DFT results

Sr₆P₃N in #148
functional: HSE06
formation energy: -1.00 eV/atom

Tm6NiTe2 in P-62m
functional: r²SCAN
formation energy: -0.78 eV/atom

La₂AgN in #63
functional: r²SCAN
formation energy: -0.88 eV/atom

Mn₅Si₄O₁₄ in #2
functional: r2SCAN+U
formation energy: -2.56 eV/atom

Sn₃GeO₅ in #4
functional: HSEsol
formation energy: -1.40 eV/atom

Ba₃IrO₅ in #123
functional: r²SCAN
formation energy: -2.27 eV/atom

zinc hexafluorogermanate in #148
functional: r²SCAN
formation energy: -2.65 eV/atom

Ho3GeSi4 in P-62c
functional: PBEsol
formation energy: -0.75 eV/atom

CuMg5O6 in C2/m
functional: r2SCAN+U+rVV10
formation energy: -2.65 eV/atom

Ag₃SnAs₇ in #11
functional: r²SCAN
formation energy: -0.01 eV/atom

K2Ag2SnSe4 in P2/c
functional: r2SCAN+rVV10
formation energy: -0.75 eV/atom

MgAlO(PO₄) in #14
functional: r²SCAN
formation energy: -2.95 eV/atom
observed: MgAlO(PO4) (phase not stated): formation enthalpy = -2394 kJ/mol